DFT results

According to HSE06-D3(BJ)//r²SCAN+rVV10, the etch step (*N)SiF3 + CF4(g) → *N(CF3) + SiF4(g) (CF4 breaking the last Si-N back bond; once the site has reacted with 2 HF) on amorphous Si3N4 surface with 4.3 F/nm² and 4.3 NH/nm² (surface Si with pre-reaction bonds to F of 1.57, 1.58 and 1.58 Å and to N of 1.67 Å, of which the 1.67 Å one breaks, lateral cell area 1.16 nm²) (remark: not checked against measurements; one patch of a glass that a learned potential made; one site of one small amorphous model; the surface is metastable, as it has a lower form) has an adsorption energy E_ads before reaction (negative = exothermic) of -0.26 eV.